First-principles data

crystal, symmetry, functional, result
K3TiF6, P-1, r2SCAN+U, m(Ti) 0.71 μB
Cu2NiMn, No. 119, r2SCAN meta-GGA, m(Mn) 3.73 μB; m(Ni) 0.50 μB
UB4H16, No. 63, r2SCAN+rVV10, m(U) 1.67 μB
FeIr2Si, No. 63, r2SCAN meta-GGA, m(Ir) 0.33 μB; m(Fe) 3.33 μB
Fe2Co4AlSi, R-3m, r2SCAN meta-GGA, m(Fe) 3.01 μB; m(Al) -0.07 μB
Pd2NiCo, No. 2, r2SCAN meta-GGA, m(Co) 2.22 μB; m(Ni) 0.92 μB
Ba3CuTi2O8, C2/m, r2SCAN meta-GGA, m(Cu) 0.70 μB
UAg2CeO2Te2, No. 99, r2SCAN meta-GGA, m(Ce) 0.99 μB; m(U) 2.30 μB
GaNiRh2, No. 123, r2SCAN meta-GGA, m(Rh) 0.51 μB; m(Ni) 1.01 μB; m(Ga) -0.03 μB
PuPb2CaO6, No. 14, r2SCAN meta-GGA, m(Pu) 1.92 μB
VWMoMn, F-43m, r2SCAN meta-GGA, m(V) -1.45 μB; m(W) -0.49 μB; m(Mo) 0.40 μB; m(Mn) 2.46 μB
CdMgLiF6, No. 102, r2SCAN meta-GGA, m(Cd) 0.18 μB
Ba2YbNbO6, Fm-3m, r2SCAN meta-GGA, m(Yb) 0.94 μB
VMnAgCl6, No. 163, r2SCAN+U, m(Mn) 4.49 μB; m(V) 1.78 μB
CrMoWNb, No. 216, r2SCAN meta-GGA, m(W) -0.03 μB; m(Cr) 0.12 μB
IrRuS4, No. 14, r2SCAN meta-GGA, m(Ru) 0.04 μB; m(Ir) 0.04 μB